Calculated properties

PtY₂Ge₂ in P4/mbm
functional: DFT-r2SCAN
interband contribution to ε2 at 3 eV: 17
interband contribution to ε2 at 5 eV: 9.7

RuY₆Sb₂ in P6̄2m
functional: r²SCAN+rVV10
plasma frequency ωp: 1.63 eV
r.m.s. Fermi speed: 2.34 ×10⁵ m/s
figure of merit ρ0λ: 46.7 ×10⁻¹⁶ Ω m²
minimum plasma frequency: 1.43 eV
maximum Drude plasma frequency: 1.97 eV
resistivity scaling figure of merit ρλ for the best axis: 32.7 ×10⁻¹⁶ Ω m²